Al2O3 (amorphous, 7.2 surface F per nm²), surface F atom (bonded to Al, and to Al of the adsorbate; 0.4 Å above the adsorbate-free surface's top heavy atom) beside intact adsorbed AlEt3, coverage 0.90 per nm² by r2SCAN on r2SCAN+rVV10 geometries (remark: one small patch, and a learned potential made the glass; the surface is metastable, as it has a lower form; partly dissociated, with a bond stretched by over 18%; a bond of the surface opens) -> atoms-in-molecules (AIM) charge on F in the ground state -0.89 e, Bader charge on F in the core-hole state, including the charge of the hole -0.07 e